VASP (PBE) run on TiN/HfO2 (2.1 nm)/SiO2 (0.5 nm) gate stack with 3 N in the oxygen plane, 4 Hf in the contact plane and 2 vacancies in the second plane finished: threshold voltage = -0.179 V, base-10 logarithm of the gate leakage current density = -1.97 A/cm², 2D carrier density in the channel = 16.2 10¹²/cm², gate effective work function = 4.02 eV
DFT-r2SCAN run on SrRu2Si2 (I4/mmm) finished: formation energy per atom = -0.74 eV per atom